Computed values

We ran r²SCAN+rVV10 on the band of the Si-O stretch of OH bonded to La and Si (mixed with the Si-O stretch of OH bonded to Si; one mode per cell) at the reacting site before the step La-O-H* + HfCl4 → La-O-HfCl3* + HCl (earlier: LaCp3 binds at O-H and loses Cp as CpH, then H2O replaces the grafted group's Cp with OH, releasing CpH (twice)) on SiO2(101) (α-cristobalite, 4.9 single silanols/nm²) (computational cell 1.6 nm² in area) (remark: not checked against measurements; other bonds also changed, which the equation doesn't show) and found that its infrared intensity (per cell, field normal to the surface) is 10 km/mol.